amorphous InZnO_x (In/Zn = 1/5), O atom (bonded to 4 Zn; 3.18 Å from the defect) at interstitial H (charge -1; as H on metal; nearest metals Zn at 1.7 Å, Zn at 1.7 Å, Zn at 1.9 Å, Zn at 3.1 Å and Zn at 3.2 Å) by r2SCAN (remark: not checked against measurements; a learned potential made the glass; usually not the lowest form at this charge; without the cell's charged background, about 0.2 eV higher per unit of positive charge; with the core hole its sign may differ) -> O 1s binding energy shift in the initial-state approximation, relative to the O mean in the pristine film -0.05 eV, initial-state O 1s core-level binding energy shift relative to the same atom in the defect-free structure 0.13 eV
amorphous GaZnO_x (Ga/Zn = 2/1), O atom (bonded to 2 Ga and 1 Zn; 3.19 Å from the defect) at an O vacancy (charge 0; the missing O was bonded to 3 Ga; nearest metals Ga at 1.4 Å, Ga at 1.5 Å, Ga at 2.8 Å, Ga at 3.4 Å and Ga at 3.6 Å) by r2SCAN (remark: such values missed their lab check; a learned potential made the glass; includes a lasting rearrangement of the glass; the sign means little, as η is near 1) -> nuclear quadrupole coupling constant C_Q of ¹⁷O -5.17 MHz, quadrupolar asymmetry 0.96
Zn-doped 4H-SiC (P6₃mc, 3.0×10²¹ cm⁻³, 6.25% of Si sites substituted), charge-neutral periodic doping, hexagonal site bonded to 4 carbon atoms, cell fixed to the undoped r2SCAN lattice, dopant site symmetry 3m, no spin-orbit interaction by TASK on r2SCAN geometries (remark: not checked against measurements; another form is close in energy, and other methods may prefer it; its carriers are neither clearly free nor bound; the valence band edge is ill-defined) -> energy shift on doping of the lowest component of the split valence band maximum in the majority-spin channel -0.262 eV, spectral weight of the lowest majority-spin VBM-derived level 54 %, majority-spin VB edge shift (doped − undoped), second-lowest split level 0.628 eV, spectral weight of the second-lowest-energy component of the split valence band maximum in the majority-spin channel 38 %
RuCp2 adsorbed on α-quartz SiO2(10-10) with 7.6 vicinal silanols per nm², coverage 0.76 × 10¹⁴ cm⁻², molecular state by rev-vdW-DF2//r2SCAN+rVV10 (remark: the same calculation in r2SCAN+rVV10 missed its lab check) -> ΔE_ads (negative means binding) -0.51 eV
triclinic ordered GeSe0.25S0.75 (P-1, #2), Al_i defect, ordered alloy by r2SCAN+rVV10 with HSE06 band edges (remark: a further charge may be stable; a lower state may be missing) -> highest stable charge state 3 e, lowest thermodynamically stable charge state 0.00 e
dissociation of adsorbed N2H4 into adsorbed NH2NH and H on Ir(111) at an EtCp precoverage of 1.9 nm⁻², slab cell with a surface area of 1.61 nm² by RPBE//rev-vdW-DF2 -> activation energy (Ea) relative to the adsorbed reactant state 1.02 eV, Ea,rev (from separately adsorbed products) 1.27 eV
dissociation SiH4* → SiH3* + H* on the mixed Ni/Si-terminated NiSi(111) surface precovered with 1.9 dmap per nm², 1.54 nm² cell, dmap: 1-dimethylamino-2-propoxide by harmonic transition-state theory on r2SCAN+rVV10//rev-vdW-DF2 (remark: the same calculation in rev-vdW-DF2 missed its lab check on clean surfaces' barriers; the layer rearranges into a lower form than its reference; the layer has a lower arrangement that the search missed) -> log₁₀(k_−1/s⁻¹), reverse step, per site with θ = 1 for each reacting adsorbate, T = 300 °C -2.7
initially clean asymmetric-dimer Ge(100)-p(2×2) with F added to a coverage of 6.3 × 10¹⁴ atoms/cm², recoil ejection of F from the surface, PKA: outermost F with 1 F–Ge bond to the surface, E_PKA = 5.165 eV, direction: outward normal, cell: 1.28 nm², temperature: 0 K, one trajectory by r2SCAN molecular dynamics -> instantaneous restoring force experienced by F at time 7.84 fs 3.55 eV/Å, instantaneous restoring force experienced by F at time 17.69 fs 2.60 eV/Å, instantaneous restoring force experienced by F at time 30.83 fs 1.21 eV/Å, instantaneous restoring force experienced by F at time 47.7 fs 0.58 eV/Å, instantaneous restoring force experienced by F at time 67.21 fs 0.32 eV/Å